Calculated properties

Ca6MgAu2 (space group Immm) | r²SCAN | N(E_F) including spin-orbit coupling 0.79 per eV per atom
SrPtAu (space group Imma) | r²SCAN | N(E_F) including spin-orbit coupling 0.22 per eV per atom
La2Rh4ZnSn3 (space group P-4m2) | r²SCAN | N(E_F) including spin-orbit coupling 0.69 per eV per atom
Y4Pd5Pt (space group C2/m) | r²SCAN | N(E_F) including spin-orbit coupling 0.46 per eV per atom